formula; symmetry; method; result
Ba2La3Cu2CmO10; Amm2; DFT (r2SCAN); "nearest neighbours (Cu–O) 1.93 Å; nearest neighbours (Cm–O) 2.31 Å; nearest neighbours (La–O) 2.37 Å; nearest neighbours (Ba–O) 2.92 Å"
Ti₂Nb₄Ga₃C₃; #15; DFT (r2SCAN); "nearest neighbours (Ti–C) 2.13 Å; nearest neighbours (Nb–C) 2.16 Å; nearest neighbours (Ti–Ga) 2.79 Å"